| crystal | theory | remark | result |
|---|---|---|---|
| Pd(001) on LiCl(001) (rock salt structure) | r2SCAN+rVV10 with HSE06 band edges | - | electron injection barrier 4.15 eV |
| Ir(111)/1L antimonene junction | r2SCAN+rVV10 with HSE06 band edges | this method failed a lab check: a barrier's change between two contacts, against spectra | electron injection barrier 0.982 eV; hole injection barrier 0.488 eV |
| interface between TaSi2 and Si(111), with P segregated at the interface | r2SCAN with HSE06 band edges | this method failed its lab check | electron injection barrier 0.43 eV; hole injection barrier 0.69 eV |
| interface between TaPd2 and BeTe(001) | r2SCAN with HSE06 band edges | this method failed its lab check | electron injection barrier 1.89 eV; hole injection barrier 0.52 eV |
| interface between Mo2N and AlSb(001) | r2SCAN with HSE06 band edges | this method failed its lab check | electron injection barrier 0.90 eV; hole injection barrier 0.67 eV |
| interface between MoN and α-Ga2O3(0001) | r2SCAN with HSE06 band edges | this method failed its lab check | electron injection barrier 1.39 eV; hole injection barrier 3.23 eV |
| interface between Rh2Si and Si(100), with P segregated at the interface | r2SCAN with HSE06 band edges | this method failed its lab check | electron injection barrier 0.49 eV; hole injection barrier 0.63 eV |
| YIr on AlN(000-1) | r2SCAN with HSE06 band edges | this method failed its lab check | electron injection barrier 2.70 eV; hole injection barrier 2.91 eV |
| ZrSiS/1L ZrS2 junction | r2SCAN+rVV10 with HSE06 band edges | this method failed a lab check: a barrier's change between two contacts, against spectra | electron injection barrier 0.268 eV; hole injection barrier 1.718 eV |
| Fm-3m ScAs(100) on P3121 Te(10-10) | r2SCAN+rVV10 with HSE06 band edges | this method failed a lab check: a barrier's change between two metals on one substrate | electron injection barrier 0.53 eV; hole injection barrier -0.12 eV |
| RuAl(110)/CdSnP2(110) Schottky contact | r2SCAN+rVV10 with HSE06 band edges | this method failed a lab check: a barrier's change between two metals on one substrate | electron injection barrier 0.29 eV; hole injection barrier 0.91 eV |
| CrP2 on Ge(001) | r2SCAN with HSE06 band edges | this method failed its lab check | electron injection barrier 0.48 eV; hole injection barrier 0.17 eV |
| monolayer MoS2 on Ta(100) | r2SCAN+rVV10 with HSE06 band edges | the sheet didn't stay whole; this method failed a lab check: a barrier's change between two contacts, against spectra | electron injection barrier 0.959 eV; hole injection barrier 1.119 eV |
| interface between W5Si3 and ZnO(10-10) | r2SCAN with HSE06 band edges | this method failed its lab check | electron injection barrier -0.07 eV; hole injection barrier 2.57 eV |
| Co2Al9(101)/rhombohedral InSe(0001) Schottky contact | r2SCAN+rVV10 with HSE06 band edges | this method failed a lab check: a barrier's change between two metals on one substrate | electron injection barrier 0.48 eV; hole injection barrier 0.64 eV |
| interface between Ir2Si and β-Ga2O3(001) | r2SCAN with HSE06 band edges | this method failed its lab check | electron injection barrier 0.34 eV; hole injection barrier 3.85 eV |